{"formula": "ScAl", "sg": "Pm-3m", "case": "He trapped at a vacancy of Sc, He next to 8 Al and 6 Sc, including the vacancy's formation, He taken from He gas, removed Sc referred to the pure element", "xc": "RPBE on rescaled r2SCAN geometries", "remark": "not checked against measurements", "energy of solution ΔE_sol (ZPE not included) [eV]": 2.29, "E_sol incl. r2SCAN ZPE [eV]": 2.37}
{"formula": "Ta2AlC", "sg": "P63/mmc", "case": "F trapped at a vacancy of Al, F next to 2 Al and 2 Ta, including the vacancy's formation, F taken from F2 gas, removed Al referred to the pure element", "xc": "r2SCAN+rVV10 on rescaled r2SCAN geometries", "remark": "not checked against measurements", "energy of solution ΔE_sol (ZPE not included) [eV]": -0.66, "E_sol incl. r2SCAN ZPE [eV]": -0.64}
{"formula": "HfC", "sg": "Fm-3m, cubic", "case": "point defect Ir(C), chemical-potential range limited by precipitation of the pure elements or by vacancies forming spontaneously, without other compounds as competing phases", "xc": "optB86b-vdW on r2SCAN geometries", "remark": "not checked against measurements", "dissolution energy of Ir from bulk Ir (Hf-rich) [eV]": 4.09, "dissolution energy of Ir from bulk Ir (C-rich) [eV]": 5.51}
{"formula": "Zr", "sg": "P63/mmc, hexagonal", "case": "point defect Cr(i)", "xc": "PBEsol on r2SCAN geometries", "remark": "not checked against measurements", "solution energy of Cr relative to bulk Cr [eV]": 2.03}
{"formula": "NbSi2", "sg": "P6222, hexagonal", "case": "point defect Mo(Si), chemical-potential range limited by precipitation of the pure elements or by vacancies forming spontaneously, without other compounds as competing phases", "xc": "PBEsol on r2SCAN geometries", "remark": "not checked against measurements", "dissolution energy of Mo from bulk Mo (Nb-rich) [eV]": 1.63, "dissolution energy of Mo from bulk Mo (Si-rich) [eV]": 2.62}
{"formula": "NbAl3", "sg": "I4/mmm, tetragonal", "case": "point defect Zn(Al), most stable of the symmetry-inequivalent sites, chemical-potential limits from the pure elements or the onset of spontaneous vacancies, other compounds neglected", "xc": "RPBE on r2SCAN geometries", "remark": "not checked against measurements", "dissolution energy of Zn from bulk Zn (Nb-rich) [eV]": -0.20, "dissolution energy of Zn from bulk Zn (Al-rich) [eV]": 0.36}
{"formula": "RuTi", "sg": "Pm-3m, cubic", "case": "point defect Mg(Ti), chemical-potential range limited by precipitation of the pure elements or by vacancies forming spontaneously, without other compounds as competing phases", "xc": "r2SCAN", "remark": "not checked against measurements; may not be converged with the cell's size", "dissolution energy of Mg from bulk Mg (Ru-rich) [eV]": -0.64, "dissolution energy of Mg from bulk Mg (Ti-rich) [eV]": 1.06}
{"formula": "Nb4N3", "sg": "I4/mmm, tetragonal", "case": "point defect F(i), preferred site, F chemical potential from F2(g)", "xc": "PBEsol on rescaled r2SCAN geometries", "remark": "not checked against measurements; the lowest interstitial has a host atom off its site, which may take a high barrier to reach", "energy of solution ΔE_sol (ZPE not included) [eV]": -0.99, "E_sol incl. r2SCAN ZPE [eV]": -0.98}
{"formula": "ZrC", "sg": "Fm-3m, cubic", "case": "point defect Fe(Zr)", "xc": "PBEsol on r2SCAN geometries", "remark": "not checked against measurements", "Fe impurity formation energy, referenced to bulk Fe and bulk Zr [eV]": 5.00}
{"formula": "V2N", "sg": "P-31m, trigonal", "case": "point defect Y(V)", "xc": "PBEsol on r2SCAN geometries", "remark": "not checked against measurements", "Y impurity formation energy, referenced to bulk Y and bulk V [eV]": 2.28}
{"formula": "PtAl2", "sg": "Fm-3m, cubic", "case": "S bound to the Al vacancy, S coordinated by 4 Pt and 6 Al, vacancy formation energy included, S from H2S releasing H2, removed Al referenced to elemental Al", "xc": "r2SCAN", "remark": "not checked against measurements", "energy of solution ΔE_sol (ZPE not included) [eV]": 1.76, "zero-point-corrected energy of solution ΔE_sol [eV]": 1.66}
{"formula": "interstitial Mg in amorphous Pd80Si20", "case": "optimized from starting points in the largest free-volume pockets, avg. over sites", "xc": "r2SCAN", "remark": "not checked against measurements; a learned potential made the glass", "solution energy relative to bulk Mg [eV]": -0.93}
{"formula": "WN", "sg": "Pm-3m", "case": "Cd on N's site, rich limits set by the pure elements or spontaneous vacancies, ignoring other compounds", "xc": "RPBE on r2SCAN geometries", "remark": "not checked against measurements", "dissolution energy of Cd from bulk Cd (W-rich) [eV]": 4.70, "dissolution energy of Cd from bulk Cd (N-rich) [eV]": 5.17}
{"formula": "MoN", "sg": "Pnma, orthorhombic", "case": "point defect Ge(Mo), chemical-potential range limited by precipitation of the pure elements or by vacancies forming spontaneously, without other compounds as competing phases", "xc": "optB86b-vdW on r2SCAN geometries", "remark": "not checked against measurements; the perfect host can distort, which makes this less sure", "dissolution energy of Ge from bulk Ge (Mo-rich) [eV]": 3.44, "dissolution energy of Ge from bulk Ge (N-rich) [eV]": 2.37}
{"formula": "VN", "sg": "P-6m2", "case": "In on N's site, rich limits set by the pure elements or spontaneous vacancies, ignoring other compounds", "xc": "r2SCAN", "remark": "not checked against measurements; a structure wasn't relaxed in its final electronic state", "dissolution energy of In from bulk In (V-rich) [eV]": 10.83, "dissolution energy of In from bulk In (N-rich) [eV]": 13.54}
{"formula": "extra Au atom in organosilicate glass (SiCOH) with CH2 as a quarter of its bridges", "case": "net charge +1, Fermi energy at midgap, cell average over ground-state sites", "xc": "r2SCAN", "remark": "not checked against measurements; the glass is a bond-switching model", "solution energy relative to bulk Au [eV]": 3.45, "solution energy relative to a free Au atom [eV]": 0.02}
{"formula": "WC", "sg": "P-6m2, hexagonal", "case": "point defect Bi(C), chemical-potential range limited by precipitation of the pure elements or by vacancies forming spontaneously, without other compounds as competing phases", "xc": "r2SCAN", "remark": "not checked against measurements", "dissolution energy of Bi from bulk Bi (W-rich) [eV]": 11.38, "dissolution energy of Bi from bulk Bi (C-rich) [eV]": 11.84}
{"formula": "CoSi2", "sg": "Fm-3m, cubic", "case": "point defect Sb(i)", "xc": "optB86b-vdW on r2SCAN geometries", "remark": "not checked against measurements; a lower, disordered structure isn't counted; it pushes an atom of Co off its site", "solution energy of Sb relative to bulk Sb [eV]": 3.72}
{"formula": "HfN", "sg": "Fm-3m, cubic", "case": "point defect Sc(Hf), chemical-potential range limited by precipitation of the pure elements or by vacancies forming spontaneously, without other compounds as competing phases", "xc": "RPBE on r2SCAN geometries", "remark": "not checked against measurements", "dissolution energy of Sc from bulk Sc (Hf-rich) [eV]": -1.30, "dissolution energy of Sc from bulk Sc (N-rich) [eV]": -2.07}
{"formula": "Ti2AlN", "sg": "P63/mmc, hexagonal", "case": "O bound to the N vacancy, O coordinated by 6 Ti, vacancy formation energy included, O from H2O releasing H2, removed N referenced to elemental N", "xc": "r2SCAN", "remark": "not checked against measurements", "energy of solution ΔE_sol (ZPE not included) [eV]": 1.24, "zero-point-corrected energy of solution ΔE_sol [eV]": 1.02}
{"formula": "an extra W atom in amorphous TiB2", "case": "relaxed from the largest voids, mean over sites", "xc": "PBEsol on r2SCAN geometries", "remark": "not checked against measurements; a learned potential made the glass; the glass settled further at some sites; an estimate, as the glass settled further at some sites", "solution energy relative to bulk W [eV]": -0.51}
{"formula": "NiSi", "sg": "Pnma, orthorhombic", "case": "O bound to the Si vacancy, O coordination: 1 Si + 3 Ni, incl. E_f(V_Si) vs. elemental Si, O source: H2O, H2 released", "xc": "r2SCAN", "remark": "not checked against measurements", "energy of solution ΔE_sol (ZPE not included) [eV]": 3.08, "zero-point-corrected energy of solution ΔE_sol [eV]": 2.85}
{"formula": "Ti2CN", "sg": "I41/amd, tetragonal", "case": "point defect In(N), ordered phase of the alloy", "xc": "RPBE on r2SCAN geometries", "remark": "not checked against measurements", "E_sol(In) vs. bulk In and N2 [eV]": 9.07}
{"formula": "Ni2Si", "sg": "Pnma, orthorhombic", "case": "point defect Rh(Si)", "xc": "RPBE on r2SCAN geometries", "remark": "not checked against measurements", "Rh impurity formation energy, referenced to bulk Rh and bulk Si [eV]": 2.06}
{"formula": "an extra Ru atom in amorphous WO3", "case": "charge +2, Fermi level at mid-gap, mean over cells' lowest sites", "xc": "HSE06 on r2SCAN geometries", "remark": "not checked against measurements; a learned potential made the glass; the glass settled further in some cells; this method may prefer other sites", "solution energy relative to a free Ru atom [eV]": -7.14}
{"formula": "an extra Mo atom in densified amorphous SiO2", "case": "charge 0, mean over cells' lowest sites", "xc": "r2SCAN", "remark": "not checked against measurements; the glass is a bond-switching model", "solution energy relative to bulk Mo [eV]": 4.57, "solution energy relative to a free Mo atom [eV]": -1.04}
{"formula": "interstitial Rh in amorphous Ge2As3Se5", "case": "defect charge 0, energetically preferred site of each cell, arithmetic mean over cells", "xc": "HSE06 on r2SCAN geometries", "remark": "not checked against measurements; a learned potential made the glass; charge or spin leaves the guest in some cells; the guest binds to a flaw of the glass in some cells; the glass settled further in some cells", "solution energy relative to a free Rh atom [eV]": -4.74}
{"formula": "interstitial W in amorphous LaAlO3", "case": "defect charge 0, energetically preferred site of each cell, arithmetic mean over cells", "xc": "r2SCAN", "remark": "not checked against measurements; a learned potential made the glass", "solution energy relative to bulk W [eV]": 5.07, "solution energy relative to a free W atom [eV]": -2.85}
{"formula": "amorphous-phase As2Se3", "case": "one CO molecule, lowest-energy site in one cell, centered 2.67 Å from the nearest atom of the pristine glass, shortest contact C–Se 3.16 Å", "xc": "rev-vdW-DF2 on r2SCAN+rVV10 geometries", "remark": "not checked against measurements; a learned potential made the glass", "gas insertion energy E_ins (w.r.t. the free gas, negative for binding) [eV]": -0.09}
{"formula": "interstitial Sb in amorphous Ti38B25N37", "case": "optimized from starting points in the largest free-volume pockets, avg. over sites", "xc": "PBEsol on r2SCAN geometries", "remark": "not checked against measurements; a learned potential made the glass", "solution energy relative to bulk Sb [eV]": 1.60}
{"formula": "TiSi2", "sg": "Cmcm, orthorhombic", "case": "point defect Ge(Ti), chemical-potential range limited by precipitation of the pure elements or by vacancies forming spontaneously, without other compounds as competing phases", "xc": "PBEsol on r2SCAN geometries", "remark": "not checked against measurements", "dissolution energy of Ge from bulk Ge (Ti-rich) [eV]": 4.85, "dissolution energy of Ge from bulk Ge (Si-rich) [eV]": 2.83}
{"formula": "Ti3SiC2", "sg": "P63/mmc, hexagonal", "case": "point defect Sn(Ti), energetically preferred site among the inequivalent ones", "xc": "optB86b-vdW on r2SCAN geometries", "remark": "not checked against measurements", "Sn impurity formation energy, referenced to bulk Sn and bulk Ti [eV]": 4.89}